1. (NO2)BF4 (space group P21/c): HSE06 hybrid DFT calculated min. direct gap 5.94 eV, calculated SOC-corrected band gap 5.93 eV
2. Na2Ni(C5O5)2·6H2O (space group P-1): HSE06 hybrid DFT calculated min. direct gap 2.69 eV
3. K2NaCrO4 (space group I-4): HSE06 hybrid DFT calculated min. direct gap 2.67 eV
4. Ca3CoNb2O9 (space group P21/c): HSE06 hybrid DFT calculated min. direct gap 3.77 eV
5. NaFe(SO4)2 (space group C2/m): HSE06 hybrid DFT calculated min. direct gap 3.50 eV
6. Li3(NH3)12AsSe4 (space group I-43m): r2SCAN+rVV10 calculated min. direct gap 2.33 eV
7. LiBrO4·3H2O (space group P63mc): r2SCAN+rVV10 calculated min. direct gap 4.08 eV
8. CaLaAgFeO6 (space group Pc): HSE06 hybrid DFT calculated min. direct gap 1.63 eV